compound	space group	system	method	remark	result
La3Ru2	R-3c	neutral Ar interstitial, 30-atom cell	r²SCAN+SOC	doubtful: the cells may differ in a second way, such as a distortion that only some of them made, so their differences needn't come from the stated change	density of states within about 0.4 eV of the Fermi energy 0.562 states/eV per atom
A15 V3Sn	-	substitutional arsenic impurity at the tin site, 1/8 substitution	DFT-LDA	-	density of states within about 0.4 eV of the Fermi energy 1.314 states/eV per atom
Pd3Ni3GeSi5	#99	neutral palladium-site vacancy (next to 1 Ge and 5 Si), 48 atoms/cell	r2SCAN meta-GGA	-	density of states within about 0.4 eV of the Fermi energy 0.292 states/eV per atom
SrIrZn2	#160	substitutional barium impurity at the strontium site, 1/8 substitution	r²SCAN+SOC	doubtful	density of states within about 0.4 eV of the Fermi energy 0.461 states/eV per atom
Mg6ZnGa	#38	-	BEEF-vdW	-	density of states within about 0.4 eV of the Fermi energy 0.385 states/eV per atom
ScHfRhZn	#99	substitutional indium impurity at the zinc site, 1/8 substitution	DFT (PBEsol)	-	density of states within about 0.4 eV of the Fermi energy 0.681 states/eV per atom
AuCu5Sn6	#148	substitutional indium impurity at the tin site, 1/12 substitution	N12	-	density of states within about 0.4 eV of the Fermi energy 0.331 states/eV per atom
YCu2As2	#164	-	r²SCAN+rVV10	-	density of states within about 0.4 eV of the Fermi energy 0.439 states/eV per atom
Nb2RuCo3	#194	substitutional palladium impurity at the ruthenium site, 1/6 substitution	DFT (PBEsol)	-	density of states within about 0.4 eV of the Fermi energy 1.318 states/eV per atom; near-EF spin polarization -2.53 %; M_tot per cell 4.066 μB; maximum atom-resolved spin moment 0.229 μB
ScAuIn	#189	neutral gold-site vacancy (next to 3 In and 6 Sc), 27 atoms/cell	HSE06 hybrid DFT	-	density of states within about 0.4 eV of the Fermi energy 0.291 states/eV per atom
Ti4CrAlC2	#187	substitutional magnesium impurity at the titanium site (site 1 of 2), doped with 25% magnesium	HSE06 hybrid DFT	doubtful: the cell isn't fully relaxed	density of states within about 0.4 eV of the Fermi energy 0.425 states/eV per atom; near-EF spin polarization 7.50 %; M_tot per cell 4.004 μB; maximum atom-resolved spin moment 4.259 μB
Ag7Sn	#225	substitutional lead impurity at the tin site, 1/4 substitution	rev-vdW-DF2	doubtful	density of states within about 0.4 eV of the Fermi energy 0.299 states/eV per atom
MoGeSi	#123	substitutional lead impurity at the molybdenum site (next to 8 Ge and 2 Si), 1/8 substitution	DFT (PBEsol)	-	density of states within about 0.4 eV of the Fermi energy 0.355 states/eV per atom
Sr6Au9Ag3Al10Cd2	#1	middle pair	r2SCAN meta-GGA	-	density of states within about 0.4 eV of the Fermi energy 0.446 states/eV per atom; pairwise interaction energy ΔE_int (positive = repulsive) 0.106 eV
ZrCu2Zn10	#2	substitutional cadmium impurity at the zinc site (10-fold site), 1/20 substitution	HSE06 hybrid DFT	-	density of states within about 0.4 eV of the Fermi energy 0.246 states/eV per atom
ZrNb2Al	#123	substitutional indium impurity at the aluminum site, 1/8 substitution	r2SCAN meta-GGA	-	density of states within about 0.4 eV of the Fermi energy 0.893 states/eV per atom
Ba5Zn6	#187	-	optB86b-vdW	-	density of states within about 0.4 eV of the Fermi energy 0.865 states/eV per atom
Nb5Mn	#123	-	r2SCAN meta-GGA	-	density of states within about 0.4 eV of the Fermi energy 0.936 states/eV per atom
VWIr2	#123	-	vdW-DF3-opt1	-	density of states within about 0.4 eV of the Fermi energy 0.808 states/eV per atom
Hf2Nb2CN2	#44	neutral niobium-site vacancy (5-fold site), 35 atoms/cell	DFT (PBEsol)	-	density of states within about 0.4 eV of the Fermi energy 0.463 states/eV per atom
AsTe2	#4	neutral tellurium-site vacancy (site 1 of 4), 36 atoms/cell	rVV10	-	density of states within about 0.4 eV of the Fermi energy 0.364 states/eV per atom
Ba4Rh2Ag	#122	substitutional platinum impurity at the silver site, 1/4 substitution	TM	-	density of states within about 0.4 eV of the Fermi energy 0.468 states/eV per atom
FePtPdCu	I-4m2	-	MS-PBEl	-	density of states within about 0.4 eV of the Fermi energy 0.446 states/eV per atom; near-EF spin polarization -34.87 %; maximum atom-resolved spin moment 3.331 μB
ordered TiW0.5Mo0.5Te4	#187	neutral tellurium-site vacancy (site 1 of 4), 48 atoms/cell	r2SCAN meta-GGA	-	density of states within about 0.4 eV of the Fermi energy 0.281 states/eV per atom